DFT results

* monoclinic MnNi3O4 (C2/m): derived from harmonic phonons (r2SCAN+U, with PBEsol+U's Born charges) harmonic volumetric phonon heat capacity ρc_v at 298 K calculated with r²SCAN+U 3.55 MJ/(m³·K)